r²SCAN+rVV10 on rescaled rev-vdW-DF2 geometries run on O in place of one Ir atom 0.7 Å below the stepped Ir(211) surface, O relaxes off the site (remark: the same calculation in rev-vdW-DF2 missed its lab check on pure metals; metastable, as the impurity lies over 1 eV lower away from the site) finished: substitution energy (O taken from gaseous H2O minus H2, Ir returned to solid Ir) = 2.18 eV, segregation energy (from the like site 4.6 Å deep, negative if this site is favored) = -2.01 eV
r²SCAN ΔSCF run on amorphous In-Ga oxide (In:Ga = 3:1), In atom (with a share of the trapped electrons; neighbours O at 2.10, 2.14 and 2.19 Å; nearest metal Ga at 2.64 Å; 2.02 Å from the defect) at an O vacancy (charge 0; the missing O was bonded to 1 In and 2 Ga; nearest metals Ga at 2.0 Å, In at 2.0 Å, Ga at 2.7 Å, Ga at 3.2 Å and In at 3.5 Å) (remark: not checked against measurements; a learned potential made the glass) finished: core-level In 3d binding-energy shift (relative to its element's mean in the defect-free film) = -0.51 eV
r²SCAN+rVV10 + transition-state theory with a kT/h prefactor run on undercoordinated Si atom with three O neighbours near the interface in model 3 of SiO2 on Si(001), 3.6 Å into the amorphous SiO2 from interface 2, total charge 0, reaction: Si• + H2O → Si-OH + H (remark: one path at one site in one model; the released atom ends up bonded, not free; not checked against measurements) finished: log10 of the zero-point-corrected forward rate per second (at 125 °C) = 3.5, log10 of the zero-point-corrected forward rate per second (at 400 °C) = 7.6
r²SCAN run on amorphous InGaZnO4 (cooled at 270 K/ps), Ga atom (neighbours O at 1.84, 1.86, 2.09 and 2.16 Å; H at 1.66 Å; nearest metal In at 3.03 Å; 1.66 Å from the defect) at an O vacancy holding one H (charge +1; as H on metal; the missing O was bonded to 2 In and 1 Ga; nearest metals Ga at 1.9 Å, In at 2.3 Å, In at 2.6 Å, Zn at 2.8 Å and In at 3.1 Å) (remark: not checked against measurements; a learned potential made the glass; without the cell's charged background, about 0.2 eV higher per unit of positive charge; with the core hole its sign may differ) finished: initial-state Ga 1s binding-energy shift (relative to its element's mean in the defect-free film) = 0.72 eV, initial-state Ga 1s binding-energy shift (relative to the same atom without the defect) = 0.41 eV
ωB97X-D3(BJ) run on gaseous PH2(OH)⁺, doublet, cation of: hydroxyphosphine finished: Hirshfeld charge on the P atom = 0.64 e, Hirshfeld charge on each lone H on the central P = 0.10 e, Hirshfeld charge on the hydroxo ligand = 0.15 e, Hirshfeld spin population on the P atom = 0.71, Hirshfeld spin population on each lone H on the central P = 0.06, Hirshfeld spin population on the hydroxo ligand = 0.18
HSE06 run on N_O defect in a-Ga-Zn-O (Ga/Zn = 1/5), original O-site coordination: 1 Ga + 3 Zn at 1.82, 1.94, 2.07 and 2.11 Å, respectively (remark: a learned potential made the glass; not checked against measurements, and a related check on crystals missed; one site in one model; includes a lasting rearrangement of the glass) finished: reaction energy of filling the O vacancy (negative if favourable) (from ½N2, charge 0 when empty and -1 when filled, Fermi level at the conduction band minimum) = 0.43 eV, reaction energy of filling the O vacancy (negative if favourable) (from ½N2, charge +2 when empty and -1 when filled, Fermi level at the conduction band minimum) = -0.45 eV
r²SCAN+rVV10 run on amorphous SiO2 with an areal fluorine density of 4.1 atoms/nm², etch step (*O)2SiF2 + HF(g) + NH3(g) → (*O)SiF3 + *OH + NH3(g) (HF breaking the Si-O back bond, with NH3 as the proton's relay), Si site with initial bond lengths Si-F 1.56, 1.58 Å and Si-O 1.60, 1.61 Å, breaking the 1.61 Å bond, 1.45 nm² cell (remark: one patch of a glass that a learned potential made; one site of one small amorphous model; the saddle covers only a later part of the step; the surface is metastable, as it has a lower form) finished: change in the cell's outward dipole (at the transition state, from the surface before the step) = 0.37 e Å
r²SCAN run on β-Ga2O3 (C2/m), point defect N_i, charge +2, C1 symmetry, local vibrational mode: the 2nd highest of 2 (remark: its lab check passed, but had no case like this) finished: isotope shift of the harmonic wavenumber (¹⁵N in place of ¹⁴N at the defect's N) = -20.4 cm-1, isotope shift of the harmonic wavenumber (¹⁸O in place of ¹⁶O at an O 1.39 Å from the defect's N) = -11.0 cm-1